Simulation summary

HSE06 hybrid DFT run on RhTeBr, neutral Te-site vacancy (VTe) in a sheet, supercell size: 36 atoms (remark: doubtful) finished: work function = 5.92 eV
DFT-LDA run on AlInAu3 in #11, (010) facet, film 4.3 angstroms in thickness finished: work function = 4.57 eV
r2SCAN meta-GGA run on AlCuCa in #139, (100) facet, film 4.3 angstroms in thickness finished: work function = 3.08 eV
HSE12 run on Pt6Cr2B, slab cut parallel to the (111) plane, approximately 14 Å thick, indexed in the ordered unit cell, with V on the outermost Cr sites finished: work function = 5.61 eV
HSE06 hybrid DFT run on Ag3MgCa2 in #164, (10-10) facet, film 13.0 angstroms in thickness finished: work function = 3.24 eV
r2SCAN meta-GGA run on ZrHf4C2N3 in #12, (100) facet, film 9.3 angstroms in thickness finished: work function = 3.80 eV
HISS run on Pd4Cr in #87, (110) facet, film 12.9 angstroms in thickness (remark: not the ground state) finished: work function = 4.83 eV
DFT-LDA run on SnAuPd in #107, (110) facet, film 7.5 angstroms in thickness (remark: doubtful) finished: work function = 4.84 eV
DFT (PBEsol) run on MoCu4 in I4/mmm, (110) surface, 7.2 Å film finished: work function = 4.55 eV
DFT-LDA run on RhRuMgSi in #216, (110) facet, film 6.3 angstroms in thickness finished: work function = 4.61 eV
r2SCAN meta-GGA run on Ba4PdCuZn2 in P-6m2, (11-20) surface, 4.5 Å film finished: work function = 2.36 eV
optB88-vdW run on VHf2C3 in #139, (001) facet, film 13.3 angstroms in thickness finished: work function = 3.61 eV
DFT (PBEsol) run on L12 Pt3V, (311) facet, film 5.8 angstroms in thickness finished: work function = 5.03 eV
HSE06 hybrid DFT run on Cu2NiSr in #160, (11-20) facet, film 10.3 angstroms in thickness finished: work function = 3.08 eV
rev-vdW-DF2 run on Cu2Ag in #139, (101) facet, film 10.6 angstroms in thickness finished: work function = 4.72 eV
r2SCAN meta-GGA run on Rh4Cu in I4/m, (110) surface, 8.4 Å film finished: work function = 4.75 eV